DFT results

compound, symmetry, case, functional, remark, result
ordered Mg0.5Zn0.5S, Pmc2_1, -, TASK, -, average electron effective mass 0.30 m₀
Au2SrBaS2F2, P4mm, -, LDA, without LO-TO splitting, highest optical phonon frequency at Γ 313 cm⁻¹
PbV2, I4/mmm, -, r2SCAN, -, "theoretical density 10.30 g/cc; average nearest-neighbor distance 2.666 Å; lattice constant a 3.304 Å; lattice parameter c 9.126 Å; ⟨dNN⟩ (Pb site, 10-fold coordination) 2.893 Å"
Mg5RhAg, P4/mmm, -, r2SCAN+SOC, -, N(E) within ~0.2 eV of EF 0.393 states/eV per atom
PdMoTiZr, P4mm, -, optB88-vdW, -, average volume per atom 17 Å^3/atom
Ga3AsTe3, R3m, -, LDA, -, average volume per atom 26 Å^3/atom
cubic perovskite CdKF3, -, -, PBEsol+D3(BJ), doubtful, direction-averaged hole mass mh (harmonic mean) 0.948 m₀
AlFe2Mn, P4/mmm, in the MnFe2Ga lattice, r2SCAN, -, N(E) within ~0.2 eV of EF 0.595 states/eV per atom; average vF 2.630 10⁵ m/s; spin polarization near the Fermi level -68.25 %; maximum local spin moment 3.168 μ_B
MoSn2S5Se, P3m1, -, HSE06, -, calculated band gap Eg 0.0 eV
GeSe, P63/mmc, -, LDA, -, N(E) within ~0.2 eV of EF 0.250 states/eV per atom; average vF 5.247 10⁵ m/s
Zr2HfS5Te, P1, "under biaxial strain of +2% in the (001) plane, other dimensions fixed", optPBE-vdW, doubtful, average electron effective mass 0.74 m₀
U2Pt2Sn, P4/mbm, +4.5% shear strain between [100] and [001], r2SCAN, -, N(E) within ~0.2 eV of EF 1.029 states/eV per atom; spin polarization near the Fermi level 47.10 %; maximum local spin moment 2.324 μ_B
UCo2Si2, Fmmm, +3% biaxial strain in the (001) plane, r2SCAN, -, calculated band gap Eg 0.0 eV
CrNi3, Pmmm, -, PBEsol, -, B0 245 GPa
BiScBa2O6, Fm-3m, -, HSE06, -, calculated band gap Eg 3.6 eV
HgAl4As4Se, R3m, -, PET-OMAD-S+D3(BJ) (machine-learned potential), -, formation enthalpy -0.3 eV per atom